## H-terminated Si(110) (apart from the reaction site), band of the twist of SiH2 bonded to Ge and Si (mixed with the rock of SiH3 bonded to Si; one mode per cell) at the reacting site after the step Si2H6(g) → Si2H5* + H* (at two bonded surface atoms (bare Ge and bare Ge)), 1.3 nm² surface cell
rev-vdW-DF2 results
remark: the product may have lower forms
harmonic wavenumber: 676 cm-1

## alpha-quartz silicon(IV) oxide in P3221, zirconium at the silicon position next to interstitial hydrogen, charge -1, C1 symmetry, local vibrational mode: the highest of 4, mainly a stretch of Zr-H
RPBE at r²SCAN's lattice results
harmonic vibrational frequency (72-site supercell, single k-point): 1612 cm-1